Simulation summary

According to DD-r²SCAN, an aluminum-for-zinc substitution next to a missing oxygen atom (Al_Zn–v_O) in indium gallium zinc oxide (InGaZnO4) (P2/m) (with its cations ordered, on the O site with 3 In + 1 Zn neighbours at a mean 2.12 Å, net spin 0 μB at charge +3 and 1 μB at charge +2) (remark: one charge is never the lowest (negative U); the pair isn't bound at some charges; from an extrapolated curve; such values missed their lab check) has a reorganisation energy λ for q = +2, starting at the q = +3 equilibrium geometry of 0.83 eV and a SHR in charge state +2, from the geometry of charge state +3 of 30.